* γ-TeO<sub>2</sub>, +2% uniaxial strain along [001], other dimensions held: rVV10 (remark: doubtful: it relaxed to a cell whose proportions differ from the given one's by over 8%) calculated band gap 2.87 eV; vs experiment: unstrained TeO2 (amorphous): optical gap = 3.44 eV
* MnAl [Pm-3m, No. 221], +1.5% uniaxial strain along [111], other dimensions held: PBEsol+SOC calculated band gap 0.00 eV